{"compound": "Tl3PS4", "space_group": "#62", "method": "r2SCAN+rVV10", "average Bader volume of Tl [Å³]": 29.9, "average Bader volume of P [Å³]": 10.0, "average Bader volume of S [Å³]": 28.0}
{"compound": "CaY3Zn4", "space_group": "P4/mmm", "method": "r2SCAN meta-GGA", "average Bader volume of Ca [Å³]": 14.4, "average Bader volume of Y [Å³]": 17.9, "average Bader volume of Zn [Å³]": 28.8}
{"compound": "MoW2Te2Se4", "space_group": "#156", "method": "r2SCAN+rVV10", "average Bader volume of W [Å³]": 15.3, "average Bader volume of Mo [Å³]": 14.2, "average Bader volume of Te [Å³]": 29.6, "average Bader volume of Se [Å³]": 25.5}
{"compound": "ScRhSi3 (scandium rhodium silicide)", "space_group": "#65", "method": "r2SCAN meta-GGA", "average Bader volume of Sc [Å³]": 11.5, "average Bader volume of Rh [Å³]": 22.2, "average Bader volume of Si [Å³]": 16.2}
{"compound": "intermetallic La2CuIn7", "space_group": "#99", "method": "r2SCAN meta-GGA", "average Bader volume of La [Å³]": 26.5, "average Bader volume of Cu [Å³]": 18.4, "average Bader volume of In [Å³]": 26.7}
{"compound": "intermetallic TiTaNb4", "space_group": "#12", "method": "r2SCAN meta-GGA", "average Bader volume of Ti [Å³]": 12.4, "average Bader volume of Ta [Å³]": 19.7, "average Bader volume of Nb [Å³]": 18.7}
{"compound": "Ag2Au2In", "space_group": "C2/m", "method": "r2SCAN meta-GGA", "average Bader volume of Ag [Å³]": 16.9, "average Bader volume of Au [Å³]": 20.2, "average Bader volume of In [Å³]": 16.6}
{"compound": "Cs8H5F3", "space_group": "#166", "method": "r2SCAN+rVV10", "average Bader volume of Cs [Å³]": 39.3, "average Bader volume of H [Å³]": 18.8, "average Bader volume of F [Å³]": 18.1}
{"compound": "Ca4MgAl2Si3O14", "space_group": "P1", "method": "r2SCAN meta-GGA", "average Bader volume of Ca [Å³]": 12.4, "average Bader volume of Mg [Å³]": 4.9, "average Bader volume of Al [Å³]": 3.5, "average Bader volume of Si [Å³]": 2.8, "average Bader volume of O [Å³]": 16.6}
{"compound": "Au5Sb3", "space_group": "P4/mmm", "method": "r2SCAN meta-GGA", "average Bader volume of Au [Å³]": 21.8, "average Bader volume of Sb [Å³]": 22.7}
{"compound": "Ba5Si2N6", "space_group": "#15", "method": "r2SCAN meta-GGA", "average Bader volume of Ba [Å³]": 26.0, "average Bader volume of Si [Å³]": 3.8, "average Bader volume of N [Å³]": 18.8}
{"compound": "Tm2CrS4 (thulium chromium sulfide)", "space_group": "#29", "method": "r2SCAN meta-GGA", "average Bader volume of Tm [Å³]": 14.3, "average Bader volume of Cr [Å³]": 11.8, "average Bader volume of S [Å³]": 25.8}